First-principles data

## a-Al2O3 (7.2 OH/nm²), reaction GaCl3 → GaCl2* + Cl* at a full inhibitor layer of aniline (bound by aniline + OH* → C6H6N* + H2O; 4.5 per nm²), less one molecule per cell,, 1.11 nm² cell, gas at 10 Pa
transition-state theory on rev-vdW-DF2//r²SCAN+rVV10 results
remark: not checked against measurements; from a constrained structure, not a true saddle; one patch of a glass that a learned potential made; the slab has a lower form; the top may be a constrained point on the way into the layer; with estimated vibrations
log k (base 10, k in s⁻¹) for the surface reaction from the adsorbed state at 250 °C: 10.6

## a-SiO2 at 4.1 OH nm⁻² with surface-bound O-Co(CO)2* from the CpCo(CO)2 + O-H* ligand-exchange step with cyclopentadiene elimination, reaction Co(CO)2* + H2 → CoH(CO)2* + H* (with that H on an atom that held the fragment), 1.45 nm² cell, gas at 10 Pa
transition-state theory on ωB97M-V//r²SCAN+rVV10 results
remark: not checked against measurements; a higher saddle may lie on the way; a lower path may exist; one patch of a glass that a learned potential made; other bonds change too; the precursor's own reaction is doubtful; the slab has a lower form; with estimated vibrations
log k (base 10, k in s⁻¹) for the surface reaction from the adsorbed state at 250 °C: 2.5

## pristine Ru(0001), reaction Hf(OtBu)4 → Hf(OtBu)3* + OtBu* (Hf(OtBu)4 = tetrakis(tert-butoxo)hafnium) at a full inhibitor layer of (dimethylamino)trimethylsilane (bound by SiMe3(NMe2) → SiC5H14N* + ½ H2; 1.9 per nm²), 1.57 nm² cell, gas at 10 Pa
transition-state theory on r²SCAN+rVV10 results
remark: not checked against measurements; from a constrained structure, not a true saddle; the inhibitors move aside, over an unknown barrier; with estimated vibrations
log k (base 10, k in s⁻¹) for the surface reaction from the adsorbed state at 250 °C: -18.5

## amorphous HfO2 with 6.7 OH per nm², reaction Hf(NMe2)4 → HfC8H24N4(H)* (in which the surface's O-H bond parts, with what it took from the surface in brackets; Hf(NMe2)4 = tetrakis(dimethylamido)hafnium) at a full inhibitor layer of butanoic acid (bound by nPrCOOH + OH* → C4H7O2* + H2O; 5.0 per nm²), less one molecule per cell,, 1.19 nm² cell, gas at 10 Pa
transition-state theory on optB88-vdW//r²SCAN+rVV10 results
remark: not checked against measurements; one patch of a glass that a learned potential made; with estimated vibrations
log k (base 10, k in s⁻¹) for the surface reaction from the adsorbed state at 250 °C: -0.1

## β-Si3N4(0001) with a mixed termination of Si-H at 6.0 nm⁻² and NH at 6.0 nm⁻², reaction Si-H* + Ru(tmm)(CO)3 → Si-Ru(CO)3(tmm·H)* (Ru(tmm)(CO)3 = tricarbonyl(trimethylenemethane)ruthenium), 1.50 nm² cell, gas at 10 Pa
transition-state theory on optB88-vdW//r²SCAN+rVV10 results
remark: r2SCAN+rVV10 missed its lab check on sticking probabilities; from a constrained structure, not a true saddle; with estimated vibrations
log k (base 10, k in s⁻¹) for the surface reaction from the adsorbed state at 250 °C: -6.5

## pristine Cu(111), reaction [C4H9S]* + Ru(tmm)(CO)3 → [C4H9S]Ru(tmm)(CO)2* + CO (Ru(tmm)(CO)3 = tricarbonyl(trimethylenemethane)ruthenium) at a full inhibitor layer of butanethiol (bound by BuSH → C4H9S* + ½ H2; 6.1 per nm²), 1.48 nm² cell, gas at 10 Pa
transition-state theory on rev-vdW-DF2//r²SCAN+rVV10 results
remark: not checked against measurements; from a constrained structure, not a true saddle; with estimated vibrations
log k (base 10, k in s⁻¹) for the surface reaction from the adsorbed state at 250 °C: -61.7

## amorphous WO3 with 4.1 OH·nm⁻² representing the native oxide on tungsten, following the surface reaction O-H* + MoO2Br2 → O-MoO2Br* + HBr, reaction MoO2Br* + H2 → (MoO2Br·H2)* (with its H-H bond parted), 1.46 nm² cell, gas at 10 Pa
transition-state theory on rev-vdW-DF2//r²SCAN+rVV10 results
remark: not checked against measurements; a spin crossing wasn't calculated; one patch of a glass that a learned potential made; the path was followed in a higher electronic state; with estimated vibrations
log k (base 10, k in s⁻¹) for the surface reaction from the adsorbed state at 250 °C: -6.2

## pristine W(110), reaction Mo(cht)(CO)3 → C10H7MoO3* + H* (by C-H scission; Mo(cht)(CO)3 = tricarbonyl(cycloheptatriene)molybdenum) at a full inhibitor layer of aniline (bound by aniline → C6H6N* + ½ H2; 2.7 per nm²), 1.48 nm² cell, gas at 10 Pa
transition-state theory on rev-vdW-DF2//r²SCAN+rVV10 results
remark: not checked against measurements; from a constrained structure, not a true saddle; with estimated vibrations
log k (base 10, k in s⁻¹) for the surface reaction from the adsorbed state at 250 °C: -0.7

## bare TiN(100) slab, reaction [C6H6N]* + Ru(chd)(CO)3 → [C6H6N]Ru(chd)(CO)2* + CO (Ru(chd)(CO)3 = tricarbonyl(1,3-cyclohexadiene)ruthenium) at a full inhibitor layer of aniline (bound by aniline → C6H6N* + ½ H2; 4.5 per nm²), 1.78 nm² cell, gas at 10 Pa
transition-state theory on rev-vdW-DF2//r²SCAN+rVV10 results
remark: not checked against measurements; from a constrained structure, not a true saddle; with estimated vibrations
log k (base 10, k in s⁻¹) for the surface reaction from the adsorbed state at 250 °C: -36.8

## bare TiSi2(001) in the C54 phase, reaction Hf(MeCp)2Me(OMe) → Hf(MeCp)2(OMe)* + Me* (Hf(MeCp)2Me(OMe) = methoxo(methyl)bis(methylcyclopentadienyl)hafnium), 1.57 nm² cell, gas at 10 Pa
transition-state theory on optB88-vdW//r²SCAN+rVV10 results
remark: r2SCAN+rVV10 missed its lab check on sticking probabilities; a lower, reacted state exists; the saddle may be that of another motion; the slab has a lower form; with estimated vibrations
log k (base 10, k in s⁻¹) for the surface reaction from the adsorbed state at 250 °C: 9.8

## amorphous TiO2 with 4.1 OH per nm² plus the O-MoOCl3* groups left by O-H* + MoOCl4 → O-MoOCl3* + HCl, reaction MoOCl3* + H2 → MoHCl3(OH)*, 1.46 nm² cell, gas at 10 Pa
transition-state theory on ωB97M-V//r²SCAN+rVV10 results
remark: not checked against measurements; one patch of a glass that a learned potential made; with estimated vibrations
log k (base 10, k in s⁻¹) for the surface reaction from the adsorbed state at 250 °C: -7.1

## Si0.5Ge0.5(100)-(2×1), with one H on each dimer atom, reaction Si-H* + Hf(NEtMe)4 → Si-Hf(NEtMe)3* + HNEtMe (Hf(NEtMe)4 = tetrakis(ethylmethylamido)hafnium), 1.22 nm² cell, gas at 10 Pa
transition-state theory on HSE06-D3(BJ)//r²SCAN+rVV10 results
remark: r2SCAN+rVV10 missed its lab check on sticking probabilities; crowded by its periodic images; one random arrangement of the alloy; with estimated vibrations
log k (base 10, k in s⁻¹) for the surface reaction from the adsorbed state at 250 °C: 6.5